{"compound": "GaAl2N3", "space_group": "P63mc", "system": "+3.6% shear strain between [1-100] and [0001]", "method": "PBE+D4", "reciprocal of the direction-averaged inverse hole effective mass [m0]": 0.779}
{"compound": "Na3AsSe3", "space_group": "P213, No. 198", "system": "-2.4% equibiaxial strain in (001)", "method": "DFT (LDA)", "reciprocal of the direction-averaged inverse hole effective mass [m0]": 1.692}
{"compound": "YScTa2O8", "space_group": "P2", "system": "-0.8% uniaxial strain along [010]", "method": "DFT-PBE", "remark": "doubtful", "reciprocal of the direction-averaged inverse hole effective mass [m0]": 2.463}
{"compound": "potassium lithium niobium oxide (KLiNb2O6)", "space_group": "R3m, No. 160", "system": "biaxially strained by +1.6% in the (0001) plane, cell otherwise fixed", "method": "DFT-PBEsol", "remark": "doubtful", "reciprocal of the direction-averaged inverse hole effective mass [m0]": 2.138}
{"compound": "tin platinum sulfide (SnPtS4)", "space_group": "P-3m1, No. 164", "method": "DFT (LDA)", "reciprocal of the direction-averaged inverse hole effective mass [m0]": 1.165}
{"compound": "Ta3SbO10", "space_group": "Pm, No. 6", "system": "uniaxially strained by +1.6% along [100], zero transverse strain", "method": "DFT-PBEsol", "remark": "doubtful", "reciprocal of the direction-averaged inverse hole effective mass [m0]": 4.784}
{"compound": "Sc3YB2N6", "space_group": "Cm", "system": "-1% biaxial strain in the (100) plane", "method": "r²SCAN+rVV10", "reciprocal of the direction-averaged inverse hole effective mass [m0]": 1.482}
{"compound": "Y2Zr2O5Se2", "space_group": "I4/mmm, No. 139", "system": "at 4 gigapascals", "method": "DFT-PBEsol", "reciprocal of the direction-averaged inverse hole effective mass [m0]": 0.471}